compound & case & method & remark & result \\
\hline
Al(N(CH3)3) adsorbed on Al-terminated NiAl(100) & - & r2SCAN+rVV10//rev-vdW-DF2 & the same calculation in rev-vdW-DF2 missed its lab check & E_form using solid Al and CH₄, NH₃ and H₂ gases as references 1.12 eV \\
molecular O₂ at an interstitial site in a-In-Zn-O (In:Zn atomic ratio 1:1) & at a site beside a void where it rests at charge 0 as a triplet O2 molecule, with O bonded to Zn at 2.30 Å, In at 2.46 Å, and O bonded to Zn at 2.47 Å, Fermi level at the conduction band minimum, against O2 gas & DD-PBE0 & a learned potential made the glass; not checked against measurements, and a related check on crystals missed; without dispersion; one site in one model & E^f (q = -1) 1.05 eV \\
Al on Si's site near the interface of SiO2 on Si(001) (model 3) & 1.6 Å into the amorphous SiO2 from interface 2, at a site bonded to 4 O, Fermi level at the VBM of Si, against fcc Al and Si & r2SCAN & one site in one model; not checked against measurements & defect formation energy E_f for q = -1 -0.10 eV \\
interstitial H close to the interface of HfO₂ on the In-terminated (001) surface of InP & 1.3 Å into the InP from interface 2, the lower cation-terminated (001) face of InP against HfO2, bonded to 1 O at charge +1, bonded to 1 Hf + 1 In at charge -1, Fermi level at the VBM of InP, against H2 molecules & HISS & one site in one model; its depth differs with its charge; not checked against measurements & defect formation energy E_f for q = +1 -1.73 eV; defect formation energy E_f for q = -1 2.67 eV \\
oxygen interstitial near the heterointerface of an amorphous HfO₂ film on amorphous InGa₃Zn₂O₈ & d = 3.1 Å into a-HfO₂ (interface 1), coordination 1 Hf + 2 O for charge +2 and 4 Hf for charge -2, Fermi level at the a-InGa₃Zn₂O₈ valence-band maximum, μ from O₂ molecules & HSE06 & one site in one model; includes a wider rearrangement of the stack; the defect moves or rebonds away from this site; not converged with the cell's size; its depth differs with its charge; not checked against measurements & defect formation energy E_f for q = -2 5.05 eV \\
atomic oxygen bound to Mo(321) in the presence of 2.4 preadsorbed Cp ligands per nm² & slab cell with a surface area of 1.67 nm² & optB88-vdW//rev-vdW-DF2 & the same calculation in rev-vdW-DF2 missed its lab check on clean surfaces; the layer has a lower arrangement that the search missed & formation energy ΔEf with respect to gaseous H₂O and H₂ -1.82 eV \\
Si vacancy near the Al₂O₃/Si(001) interface & 4.6 Å into the Si from interface 2, the lower (001) face of Si against Al2O3, at a site bonded to 4 Si, Fermi level at the VBM of Si, against Si & r2SCAN & one site in one model; a nearby site is lower; a lower state of another sort isn't counted; not converged with the cell's size; not checked against measurements & defect formation energy E_f for q = -2 4.71 eV \\
interstitial Si near the interface of HfO2/SiO2 on Si(001) & 2.6 Å into the amorphous SiO2 from interface 1, the upper (001) face of Si against SiO2, bonded to 2 O at charge +2, bonded to 1 O + 2 Si at charge -2, Fermi level at the VBM of Si, against Si & HISS & one site in one model; not checked against measurements & defect formation energy E_f for q = +1 2.47 eV \\